According to GGA-PBEsol, Sb₇O₅F₁₁ [C2, monoclinic] (at a pressure of 7.5 GPa) has a hole conductivity effective mass (directional harmonic mean) of 4.896 mₑ.
According to GGA-PBEsol, Mg₄PbSe₂Te₃ [I-4m2, tetragonal] has a hole conductivity effective mass (directional harmonic mean) of 1.210 mₑ.
At the r²SCAN level, chalcopyrite CuBSe₂ (at a pressure of 3 GPa) shows a hole conductivity effective mass (directional harmonic mean) of 0.383 mₑ.
According to LAK, Cs2KRbMg2Cd2Sb4 [Fmm2] has a hole conductivity effective mass (directional harmonic mean) of 0.417 mₑ.